First-principles data

We ran r2SCAN on a single N atom inserted into amorphous Ti35Al15N50 (in the deepest energy well of each simulation box, averaged over boxes) (remark: a learned potential made the glass) and found that its distance from N to the nearest host atom is 1.90 Å and its coordination number of N is 5.7.